First-principles data

crystal & space group & case & theory & remark & on-site force constant of Si along the softest direction [eV/Å²] & Si self-force constant in the principal direction of intermediate stiffness [eV/Å²] & largest eigenvalue of the on-site force-constant matrix of Si [eV/Å²] \\
\hline
ZnInGaO4 & R3m & interstitial Si, ordered model, charge +4 & DFT-r2SCAN & rough, as an atom is too loosely held to be harmonic; its structure depends on the supercell's size & 34.5 & 40.3 & 41.8 \\